Simulation summary

| Compound | Case | Method | Remark | Result |
|---|---|---|---|---|
| the gas-phase protolysis TaF5 + HI → TaF4I + HF | - | r2SCAN-D4//ωB97X-D3(BJ) | the same calculation in ωB97M-V missed its lab check on activation energies; the saddle lies below the separated products | 298 K activation enthalpy for the singlet channel measured from the separated-reactant asymptote 24.3 kJ/mol |
| SO$_{2}$ on hydroxylated α-quartz SiO$_{2}$(0001) with 9.7 geminal (Q2) silanols per nm² | 0.70 intact molecules per nm² | r2SCAN+rVV10 | - | shortest hydrogen bond donated by surface O-H groups, H···O distance 1.81 Å; largest change in S–O bond distance upon adsorption 0.012 Å |